Q: What does r2SCAN give for Sc2P3N7 in P-42_1m?
A: The largest longitudinal e is 0.50 C/m², the largest longitudinal d is 2.7 pC/N, the largest shear d is 5.8 pC/N, the size of hydrostatic d is 0.0 pC/N, the largest longitudinal g is 21.2 mV m/N and the largest thickness coupling k2 is 0.6 %.

Q: What does r2SCAN+U and HSE06 give for SrMnSeO6 in P312?
A: The largest longitudinal e is 0.18 C/m², the largest longitudinal d is 1.3 pC/N, the largest shear d is 2.6 pC/N, the size of hydrostatic d is 0.0 pC/N, the largest longitudinal g is 11.4 mV m/N and the largest thickness coupling k2 is 0.1 %.

Task: estimate the r2SCAN result for melilite-type Y2Be2SiO7.
Answer: largest longitudinal e 0.52 C/m², largest longitudinal d 2.9 pC/N, largest shear d 6.0 pC/N, size of hydrostatic d 0.0 pC/N, largest longitudinal g 30.1 mV m/N and largest thickness coupling k2 1.0 %

Q: What does r2SCAN+U and HSE06 give for FeIn(AsO4)2 in I-4m2?
A: The largest longitudinal e is 0.27 C/m², the largest longitudinal d is 2.3 pC/N, the largest shear d is 7.5 pC/N, the size of hydrostatic d is 0.0 pC/N, the largest longitudinal g is 15.1 mV m/N and the largest thickness coupling k2 is 0.2 %.

Task: estimate the r2SCAN+rVV10 and r2SCAN result for TlErP2Se6 in P2_1.
Answer: largest longitudinal e 0.17 C/m², largest longitudinal d 4.1 pC/N, largest shear d 7.7 pC/N, size of hydrostatic d 2.8 pC/N, largest longitudinal g 38.3 mV m/N and largest thickness coupling k2 0.5 %

Task: estimate the r2SCAN result for aluminum nitride in F-43m.
Answer: largest longitudinal e 0.59 C/m², largest longitudinal d 1.5 pC/N, largest shear d 2.6 pC/N, size of hydrostatic d 0.0 pC/N, largest longitudinal g 20.7 mV m/N and largest thickness coupling k2 1.0 %

Q: What does r2SCAN+rVV10 and r2SCAN give for Ga4Se3S in P6_3mc?
A: The largest longitudinal e is 0.01 C/m², the largest longitudinal d is 0.3 pC/N, the largest shear d is 0.4 pC/N, the size of hydrostatic d is 0.2 pC/N, the largest longitudinal g is 6.2 mV m/N and the largest thickness coupling k2 is 0.0 %.

Task: estimate the r2SCAN result for Tb3CuSiS7 in P6_3.
Answer: largest longitudinal e 1.35 C/m², largest longitudinal d 24.3 pC/N, largest shear d 27.7 pC/N, size of hydrostatic d 4.6 pC/N, largest longitudinal g 129 mV m/N and largest thickness coupling k2 10.9 %

Q: What does r2SCAN give for Bi(TeO3)F in Pca2_1?
A: The largest longitudinal e is 0.70 C/m², the largest longitudinal d is 12.1 pC/N, the largest shear d is 21.0 pC/N, the largest longitudinal g is 49.6 mV m/N, the largest shear thickness coupling k2 is 5.4 % and the largest clamped film e31f is 1.73 C/m².

Q: What does r2SCAN+rVV10 and r2SCAN give for Sr3P4 in Fdd2?
A: The largest longitudinal e is 0.21 C/m², the largest longitudinal d is 2.2 pC/N, the largest shear d is 2.3 pC/N, the size of hydrostatic d is 2.4 pC/N, the largest longitudinal g is 20.3 mV m/N and the largest thickness coupling k2 is 0.4 %.

Task: estimate the r2SCAN+rVV10 and r2SCAN result for BiScTe3 in R3m.
Answer: largest longitudinal e 1.08 C/m², largest longitudinal d 20.4 pC/N, largest shear d 26.3 pC/N, size of hydrostatic d 24.3 pC/N, largest longitudinal g 117 mV m/N and largest thickness coupling k2 12.0 %

Task: estimate the r2SCAN+U and HSE06 result for NiRhNbO6 in P4_2nm.
Answer: largest longitudinal e 1.01 C/m², largest longitudinal d 10.1 pC/N, largest shear d 13.6 pC/N, size of hydrostatic d 6.1 pC/N, largest longitudinal g 19.4 mV m/N and largest thickness coupling k2 0.6 %

Q: What does r2SCAN+U and HSE06 give for Bi2FeAlO6 in R3?
A: The largest longitudinal e is 5.65 C/m², the largest longitudinal d is 91.5 pC/N, the largest shear d is 180 pC/N, the size of hydrostatic d is 28.5 pC/N, the largest longitudinal g is 101 mV m/N and the largest thickness coupling k2 is 37.4 %.

Task: estimate the r2SCAN result for GaSi3C3N in Pm.
Answer: largest longitudinal e 0.47 C/m², largest longitudinal d 1.0 pC/N, largest shear d 1.6 pC/N, size of hydrostatic d 0.4 pC/N, largest longitudinal g 10.0 mV m/N and largest thickness coupling k2 0.4 %

Task: estimate the r2SCAN result for MgH4C4O6 in I222.
Answer: largest longitudinal e 0.03 C/m², largest longitudinal d 0.4 pC/N, largest shear d 3.7 pC/N, size of hydrostatic d 0.0 pC/N, largest longitudinal g 11.5 mV m/N and largest thickness coupling k2 0.0 %

Task: estimate the r2SCAN+U and HSE06 result for MgMnO(PO4) in Cc.
Answer: largest longitudinal e 0.97 C/m², largest longitudinal d 5.4 pC/N, largest shear d 9.3 pC/N, size of hydrostatic d 5.1 pC/N, largest longitudinal g 56.5 mV m/N and largest thickness coupling k2 4.7 %